Cd6 S2 Se3 Te1 in Pm, monoclinic, ε_[001] = -1.6%, uniaxial; PBEsol; volume per atom 27.8 Å³/atom
Rb2PdH6 in Fm-3m, +0.5% biaxial strain in the (001) plane; LDA+SOC; volume per atom 15.8 Å³/atom
Re4 Ti5 W1 in P4/mmm, tetragonal, under 4 GPa pressure; r2SCAN+SOC; volume per atom 14.9 Å³/atom
As3 B1 In4 Sb2 in Cm, monoclinic; PBEsol; volume per atom 27.0 Å³/atom
Cu7 Sn3 in C2/m, monoclinic; PBEsol; volume per atom 14.6 Å³/atom
SiSn in P3m1; PBEsol; volume per atom 26.8 Å³/atom
Cs1 K1 Nb2 O6 in Amm2, orthorhombic; r²SCAN; volume per atom 14.2 Å³/atom
C1 Ge4 Si1 Sn4 in P1, triclinic, under 2 GPa pressure; r²SCAN; volume per atom 23.3 Å³/atom
C7 Hf1 Nb3 Ta3 in R3m, rhombohedral, under 5 GPa pressure; r²SCAN; volume per atom 11.2 Å³/atom
I2 Pb3 S1 Se1 in Cm, monoclinic; SevenNet-0 (machine-learned potential); volume per atom 37.5 Å³/atom
Pt2 S6 Ti1 in R-3, rhombohedral, under 6 GPa pressure; HSE06+D3; volume per atom 17.0 Å³/atom
MAX-phase Ti2GaC, ε_[0001] = +1.2%, uniaxial; PET-OMAD-S (machine-learned potential); volume per atom 13.4 Å³/atom